DFT results

DFT-r2SCAN predicts that TiMo2Sn (Ama2) has a plasma frequency ω_p of 2.09 eV, a root mean square (RMS) electron velocity on the Fermi surface of 2.73 ×10⁵ m/s, an interconnect figure of merit ρλ of 33.0 ×10⁻¹⁶ Ω m², a lowest plasma frequency ω_p of 1.81 eV, a maximum plasma frequency of 2.47 eV and a product of resistivity and electron mean free path along the most favourable axis of 25.3 ×10⁻¹⁶ Ω m².
DFT-r2SCAN predicts that Ge5TeSe4 (C2/m) has a r2SCAN band gap before spin-orbit correction of 0.18 eV.
DFT-r2SCAN gives Rb2TaOF5 (I4mm) an electron eff. mass (ab plane) of 13 mₑ.
r2SCAN+rVV10 predicts that Rb3ZrTe3 (C2/m) has a V_zz at the Zr nucleus of -10.0 ×10²¹ V/m², an asymmetry parameter η of the Zr EFG tensor of 0.61, a magnitude of e²qQ/h at the Zr site of 42.6 MHz and a highest pure quadrupole resonance frequency of zirconium of 12.0 MHz.